Simulation summary

PtNi7 (Fm-3m) was studied in PBEsol, where its volume per atom equals 11.1 Å³ per atom.
M'-YTaO4 (P2/c) was studied in PBEsol (remark: without LO-TO splitting), where its highest phonon wavenumber at q = 0 (without LO–TO splitting) equals 801 cm-1. In experiments on it, the highest zone-centre phonon is 818 cm⁻¹ (M' (modified monoclinic), powder, Raman-active modes only, Raman spectroscopy).
In3Ga3Sb2P4 (Cm) (-1.6% biaxial strain in the (001) plane) was studied in CHGNet 0.3.0+D3(BJ) (machine-learned potential), where its lowest optical phonon frequency at Γ (imaginary shown as negative) equals 20.35 cm-1.
Within B3LYP+SOC, MgHg₄Se₅ (R3m) is found to have a volume per atom of 30.2 Å³ per atom.